Simulation summary

## SeBr2 (R-3)
r²SCAN+D4 results
atomic volume: 33.0 Å3/atom

## NaCo2P2O8 (P1)
r2SCAN results
atomic volume: 12.7 Å3/atom

## cubic Laves phase Fe2Lu
r2SCAN results
atomic volume: 15.6 Å3/atom

## IrBO3 (R-3c)
r²SCAN+U results
atomic volume: 9.2 Å3/atom

## CrCsO2 (I-42d)
r2SCAN results
atomic volume: 18.1 Å3/atom

## CoGdSi3 (I4mm)
PBE results
atomic volume: 15.9 Å3/atom

## FeCrScSi2 (Pbcm)
r2SCAN results
atomic volume: 13.6 Å3/atom

## LiSb(BO3)2 (R-3)
r2SCAN results
atomic volume: 9.6 Å3/atom